Simulation summary

According to r2SCAN shifted to the HSE06 gap, orthorhombic CsBiF4 in Cmcm has a refractive index along the a axis at 589 nm of 1.61, an index of refraction along b at a wavelength of 589 nm of 1.59 and a nc(589 nm) of 1.60.

At the r2SCAN+U shifted to the HSE06 gap level, orthorhombic Li2UO3 in Cmmm shows a refractive index along the a axis at 589 nm of 1.98, an index of refraction along b at a wavelength of 589 nm of 1.89 and a nc(589 nm) of 2.15.

At the r2SCAN+U+rVV10 shifted to the HSE06 gap level, 1T-VCl2 shows an ordinary index no at 589 nm (E ⊥ c) of 1.93 and a nc(589 nm) of 1.85.

At the r2SCAN+rVV10 shifted to the HSE06 gap level, monoclinic Cs3TiTe3 in C2/m shows a refractive index at 35° from [001] at a wavelength of 589 nm of 2.23, an index of refraction along b at a wavelength of 589 nm of 2.32 and a 589 nm refractive index along an indicatrix axis inclined at 52° to a of 2.48.